Simulation summary

Compound & Symmetry & Case & Functional & Remark & Average nearest-neighbor distance [angstrom] & Shortest Al nearest-neighbour distance [angstrom] & Longest center-to-vertex distance in the Al coordination polyhedron [angstrom] \\
\hline
HgGaAlO4 & R3m & +1.5% shear strain between [11-20] and [0001] & DFT (PBEsol) & doubtful: the cells may differ in a second way, such as a distortion that only some of them made, so their differences needn't come from the stated change & 1.953 & 1.969 & 2.079 \\